Formula, Case, Method, Remark, Initial-state O 1s core-level shift (CLS) from the mean O binding energy in the defect-free film [eV], Initial-state chemical shift of the O 1s XPS binding energy from the same atom's defect-free value [eV]
amorphous indium zinc oxide with an atomic In:Zn ratio of 1:1, "O atom (bonded to 2 In and 2 Zn; 3.95 Å from the defect) at interstitial H (charge -1; as H on metal; nearest metals Zn at 1.6 Å, In at 2.0 Å, In at 2.7 Å, Zn at 2.7 Å and Zn at 2.8 Å)", r2SCAN meta-GGA, "not checked against measurements; a learned potential made the glass; usually not the lowest form at this charge; includes a lasting rearrangement of the glass; without the cell's charged background, about 0.2 eV higher per unit of positive charge; with the core hole its sign may differ", 0.05, 0.00
non-crystalline In2O3, "O atom (bonded to 3 In; 2.57 Å from the defect) at interstitial H (charge -1; as H on metal; nearest metals In at 1.9 Å, In at 2.0 Å, In at 2.8 Å, In at 3.0 Å and In at 3.3 Å)", r2SCAN meta-GGA, "not checked against measurements; a learned potential made the glass; usually not the lowest form at this charge; without the cell's charged background, about 0.2 eV higher per unit of positive charge; with the core hole its sign may differ", -0.37, 0.04
amorphous indium gallium oxide with an atomic In:Ga ratio of 1:2, "O atom (bonded to 1 In and 2 Ga; 3.64 Å from the defect) at an O vacancy (charge 0; the missing O was bonded to 2 In and 2 Ga; nearest metals In at 1.8 Å, Ga at 2.1 Å, Ga at 2.1 Å, In at 2.6 Å and Ga at 3.3 Å)", r2SCAN meta-GGA, not checked against measurements; a learned potential made the glass; with the core hole its sign may differ, -0.04, 0.20
amorphous In-Ga-Zn oxide (In:Ga:Zn = 2:3:1), "O atom (bonded to 3 In and 1 Zn; 3.40 Å from the defect) at interstitial H (charge +1; as a hydroxyl; nearest metals Ga at 2.4 Å, Ga at 2.5 Å, Ga at 2.6 Å, In at 2.8 Å and Zn at 2.8 Å)", r2SCAN meta-GGA, "not checked against measurements; a learned potential made the glass; without the cell's charged background, about 0.2 eV higher per unit of positive charge; with the core hole its sign may differ", 0.62, 0.12